r²SCAN ΔSCF on r²SCAN+rVV10 geometries run on hydroxylated wz-ZnO(0001) (5.6 μ-OH nm⁻²), surface Zn atom (bonded to 4 O; 1.3 Å below the adsorbate-free surface's top heavy atom; one of 2 alike) beside reacted iPrOH (split into C3H7O (on Zn) and H (on O)), θ = 0.92 nm⁻² (remark: the slab has an unscreened polarization field; the slab's own field lowers the top's lines by roughly 0.2 eV against the substrate's; other products may be lower) finished: EB(Zn 2p3/2) − EB(substrate Zn 2p3/2) = 0.64 eV, Zn 2p3/2 XPS shift due to initial-state effects, measured from the substrate's own peak = 0.44 eV